We ran r2SCAN+rVV10 with HSE06 band edges on F-43m BeS(110) on Pca21 ZrO2(100) and found that its E_v(BeS) - E_v(ZrO2) is 1.86 eV and its E_c(BeS) - E_c(ZrO2) is 0.437 eV. We ran r2SCAN+rVV10 with HSE06 band edges on a GaAs(100)/orthorhombic BaTiO3(100) heterostructure, coincidence cell 2 and found that its E_v(GaAs) - E_v(BaTiO3) is 2.79 eV and its E_c(GaAs) - E_c(BaTiO3) is 0.584 eV.